With PBEsol, we obtain for La<sub>Mo</sub> in wolframite-type nickel(II) molybdate (1 in 4) (remark: not the ground state; doubtful: the cell isn't fully relaxed) a net spin magnetisation per cell of 4.622 μ_B and a maximum spin magnetic moment on a single atom of 1.182 μ_B.
Calculations on P<sub>Se</sub> (2-fold site) in PtTeSe<sub>4</sub> (C2/m, #12) (1 in 24) with rVV10 yield a density of states within about 0.4 eV of the Fermi energy of 0.377 states/eV per atom.
Experimentally, undoped Mg3N2 (anti-bixbyite, Ia-3) has a band gap of 2.8 eV. Calculations on Br<sub>N</sub> (site 2 of 2) in trimagnesium dinitride (Mg<sub>3</sub>N<sub>2</sub>) (Ia-3, #206) (1 in 16) with mBEEF (remark: doubtful) yield a calculated largest eigenvalue gap in the neighborhood of the Fermi level of 1.583 eV.
Calculations on the monoclinic Cl6 Ho1 Na3(010) surface (P2₁/c) (t_film = 7.2 Å) with PBEsol+SOC yield an electron affinity χ of 5.8 eV.